Simulation summary

Calculations on a freestanding (110) thin film (t = 1.13 nm) of aluminium (Fm3̄m, cubic) (8 monolayers) with r²SCAN yield a relaxed interlayer spacing d_1,2 (layers numbered from the top) of 1.323 Å, a relaxed interlayer spacing d_2,3 (layers numbered from the top) of 1.459 Å and a relaxed interlayer spacing d_3,4 (layers numbered from the top) of 1.402 Å.